DFT results

| Crystal | Symmetry | Theory | V/N [Å³ per atom] |
|---|---|---|---|
| Ru3ZnSiGe | I4/mmm | r²SCAN+SOC | 13.1 |
| Hf2Pb | I4/mcm | r²SCAN+SOC | 22.9 |
| MgScInGa | Pmmm | PET-OMat-S (machine-learned potential) | 20.3 |
| TaNbMn | Imma | PBEsol | 15.5 |